formula & space group & method & remark & enthalpy of mixing ΔH_mix from the Pm-3m end members RhAl and PtAl [meV per atom] \\
\hline
Al2PtRh & P4/mmm & rVV10 & doubtful: the cell and its end members may not have kept one structure & -3.479 \\